DFT results

Task: estimate the PBEsol result for SiGe [Pmma] (-0.8% uniaxial strain along [001]).
Answer: lattice parameter a 3.935 Å, length of lattice vector b 3.944 Å, lattice parameter c 5.507 Å, density ρ 3.913 g cm⁻³, nearest-neighbor distance averaged over all atoms 2.385 Å and shortest center-to-vertex distance in the Ge coordination polyhedron 2.404 Å

Q: What does PBEsol give for rock-salt ZrC [Fm-3m] (at 15 GPa)?
A: The lattice parameter a is 4.584 Å, the density ρ is 7.118 g cm⁻³, the nearest-neighbor distance averaged over all atoms is 2.292 Å, the shortest center-to-vertex distance in the C coordination polyhedron is 2.292 Å, the longest center-to-vertex distance in the C coordination polyhedron is 2.292 Å and the relative change in volume ΔV/V0 is -5.518 %.
Experiment gives ZrC (B1 (NaCl), Fm-3m) at ambient pressure a density of 6.59 g/cm³. Experiment gives ZrC (Fm-3m) at ambient pressure a = 4.685 Å.

Q: What does LDA give for KRbSn2O3 [R-3m] (+1.6% biaxial strain in the (0001) plane)?
A: The lattice parameter a is 6.043 Å, the lattice parameter c is 14.21 Å, the density ρ is 4.545 g cm⁻³, the nearest-neighbor distance averaged over all atoms is 2.310 Å, the shortest center-to-vertex distance in the K coordination polyhedron is 3.022 Å and the longest center-to-vertex distance in the K coordination polyhedron is 3.022 Å.

Task: estimate the PBE+U result for EuFe6Sn4Ge2 [P6/mmm].
Answer: lattice parameter a 5.324 Å and lattice parameter c 8.820 Å